DFT results

[r2SCAN, initial state alone] YPt4 (space group Imma, no. 74), element: Pt: mean Pt 4f7/2 core-electron binding energy (CEBE) neglecting final-state effects = 70.75 eV, largest initial-state Pt 4f7/2 core-level shift between any two sites = 0.15 eV